First-principles data

PtCu₆Al₇ (space group P2/m) by MACE-MPA-0 (machine-learned potential) (remark: doubtful: it relaxed to a cell whose proportions differ from the given one's by over 8%) -> lowest ω_opt(Γ) (< 0 if imaginary) 73.09 cm⁻¹
Ba₂Ag₂Te₂Se (space group C2/m) by vdW-DF-cx -> volume per atom 32.3 Å³ per atom
TlCuO₂ (space group P6₃/mmc), +3% biaxial strain parallel to (0001), zero out-of-plane strain by HSE (remark: doubtful: the average over energy may be far from the value at the Fermi level itself, and can even change the other way) -> density of electronic states g(E) within roughly 0.2 eV on either side of the Fermi level 0.232 states/eV per atom
Sr₂Ni₂SnSi₃ (space group Cm), +1.5% uniaxial deformation along [100] by r2SCAN+SOC -> density of electronic states g(E) within roughly 0.4 eV on either side of the Fermi level 0.427 states/eV per atom
TlNO₂ (space group P3₁21), (0001)-plane biaxial strain: -1.2% by RS-DDH -> calculated Eg (direct) 3.773 eV
Ga₆AlP₆As (space group R3m), at 2 GPa by PET-MAD-S 1.6 (machine-learned potential) -> volume per atom 20.1 Å³ per atom
RuFe₂ZnC (space group P4/mmm) by mBEEF -> total magnetic moment per atom 0.85 μB/atom
TlSr₂BiO₅ (space group Immm) by r²SCAN -> electron effective mass m* 1.42 mₑ